First-principles data

ordered Si₂.₅Sn₁.₅C (space group Cm), +2% uniaxial strain parallel to [010]
functional: DFT (r2SCAN)
remark: doubtful: the k-mesh, or the interpolation on it, may be too coarse
shortest center-to-vertex distance in the Si coordination polyhedron: 1.786 Å
longest Si bond length in the first coordination shell: 2.849 Å
mean lateral strain ε_lat: -0.625 %

Co2SiGe (space group Cm)
functional: DFT (r2SCAN)
shortest center-to-vertex distance in the Si coordination polyhedron: 2.316 Å
longest Si bond length in the first coordination shell: 2.833 Å

Ag₂HgSiSe₂Te₂ (space group Pm)
functional: DFT (r2SCAN)
shortest center-to-vertex distance in the Si coordination polyhedron: 2.282 Å
longest Si bond length in the first coordination shell: 2.562 Å

Pd₂NiSi₄ (space group C2/m)
functional: DFT (r2SCAN)
shortest center-to-vertex distance in the Si coordination polyhedron: 2.328 Å
longest Si bond length in the first coordination shell: 2.512 Å